1. Sr2Ag2In(0 1 0) slab [C2/c], d_slab = 12.2 Å: DFT-r2SCAN near-Fermi-level density of states (DOS, window half-width ≈ 0.2 eV) 0.704 states/eV per atom
2. Zr3ZnIn2(1 1 0) slab [P4/mmm], d_slab = 6.5 Å: DFT (LDA) near-Fermi-level density of states (DOS, window half-width ≈ 0.2 eV) 1.113 states/eV per atom